When a neutral aluminum vacancy in orthorhombic AlGaN2 in C222, orthorhombic (biaxial ε_∥ = -1.5% in (110) ({100} in cubic indices), 32 atoms/cell, μ_i from the pure elements) is calculated with PBE+D3 (remark: doubtful: it includes the strain energy of another functional's geometry), the formation energy is 9.1 eV.
We ran RPBE on the (010) surface of Ga2AlSb3 in Imm2 (19.5 Å film) and found that its calculated band gap is 0.6 eV.
When the trigonal LaO6Y3 (11-20) surface in P3m1, trigonal (7.4 Å thick film) is calculated with SevenNet-0 (machine-learned potential), the surface energy is 1.1 J/m2.
When a 2D slab of 1T-HfSe2 in P-3m1, trigonal (2 layers thick) is calculated with GLLB-SC, the calculated band gap is 1.1 eV. When bulk HfSe2 (P-3m1) is measured, the band gap is 1.1 eV.
We ran HSE06@PBE on a 2D slab of α-Bi2Se3 (3 layers thick) and found that its ionization potential is 5.8 eV.
We ran DFT (r2SCAN) on hexagonal PW in P-6m2, hexagonal and found that its density of states within about 0.4 eV of the Fermi level is 0.357 states/eV per atom.
When germanium at the aluminum position (site 1 of 2) in tetragonal Al3Sc in P4/mmm, tetragonal (16.7% Ge-doped, under -1.5% (001) epitaxial strain) is calculated with RPBE, the density of states within about 0.4 eV of the Fermi level is 0.426 states/eV per atom.
When rhombohedral AlMg4Sb in R-3m, rhombohedral is calculated with DFT (PBEsol), the lattice constant a is 4.680 Å and the lattice constant c is 23.72 Å.
We ran PBE+D3(BJ) on monoclinic SSeW in Cm, monoclinic and found that its formation energy is -0.7 eV/atom.
When a neutral titanium vacancy in rutile (O2Ti) (48-atom supercell at -1% equibiaxial strain parallel to (001), O-rich growth conditions) is calculated with DFT (r2SCAN) (remark: doubtful: it includes the strain energy of another functional's geometry), the formation energy is 6.3 eV.
When a neutral Zr vacancy in HfZrSi2O8 in I-4 (60-atom cell, from the pure elements) is calculated with DFT (PBE), the formation energy is 16.1 eV.
We ran vdW-DF-cx on the orthorhombic AsIn3PSb (100) surface in Imm2, orthorhombic (4.4 Å thick film) (remark: doubtful: it includes the strain energy of another functional's geometry) and found that its surface energy is 0.5 J/m2.
When monoclinic Ga3InSe4 in Cm, monoclinic is calculated with r2SCAN+D3(BJ), the calculated band gap is 1.2 eV.
When the orthorhombic CoNiPt2 (110) surface in Pmmm, orthorhombic (6.4 Å thick film) is calculated with DFT (PBEsol), the surface energy is 2.1 J/m2.
When the α-GeTe (11-20) surface in R3m, rhombohedral (8.3 Å thick film) is calculated with SCAN (remark: doubtful: it includes the strain energy of another functional's geometry), the surface energy is 0.3 J/m2.
When the rocksalt CSi (001) surface in Fm-3m, cubic (12.2 Å thick film) is calculated with DFT (r2SCAN), the work function is 4.6 eV. In the lab, CSi (4H, P63mc) shows a work function of 4.5 eV.
When orthorhombic Al4AuCoMn2 in Pmmm, orthorhombic is calculated with DFT (PBEsol), the density of states within about 0.4 eV of the Fermi level is 0.581 states/eV per atom, the spin polarisation near the Fermi level is -27.80 % and the largest spin moment on one atom is 2.282 μB.
When orthorhombic K3O9Sb2Ta in Cmmm, orthorhombic is calculated with DFT (PBE), the electron effective mass is 0.22 m_e.
We ran DFT (PBEsol) on the monoclinic S3SiZn (010) surface in Cc, monoclinic (16.7 Å thick film) and found that its surface energy is 0.5 J/m2.
When orthorhombic B2C4Li in Amm2, orthorhombic is calculated with DFT (PBEsol), the density of states within about 0.4 eV of the Fermi level is 0.212 states/eV per atom.
When a neutral phosphorus self-interstitial in monoclinic Cl2La2P2Sr in Cc, monoclinic (28-atom host supercell, chemical potentials taken from the elemental phases) is calculated with PW91 (remark: doubtful: it includes the strain energy of another functional's geometry), the formation energy is 1.9 eV.
We ran PET-MAD-S 1.6 (machine-learned potential) on trigonal F6TiTl2 in P-3m1, trigonal and found that its formation energy is -3.0 eV/atom.
We ran PET-OMat-S+D3(BJ) (machine-learned potential) on monoclinic CaCl4Mg in P2/m, monoclinic and found that its volume is 25 Å³/atom.
When N substituting for O (next to 3 Mg and 1 Zn) in Mg2Zn3O5 in Imm2 (20% N) is calculated with DFT (r2SCAN), the net spin moment of the cell is 1 μB.